Simulation summary

With r2SCAN+rVV10, we obtain for the P-1 CaGe<sub>2</sub>O<sub>5</sub>(100)/P-3m1 calcium magnesium nitride (10-11) interface a work of separation W<sub>sep</sub> of 1.93 J/m², a minimum atom–atom distance between film and substrate of 1.82 angstrom and a dipole potential step across the interface of 3.14 eV.